Computed values

tetragonal MgZnSe2 (P-4m2), Mo atom occupying a Zn lattice site (MoZn), ordered phase of the alloy by r²SCAN+rVV10 → r_min(Mo–Se), charge state q = -1 2.61 Å, Mo off-site displacement, q = -1 0.54 Å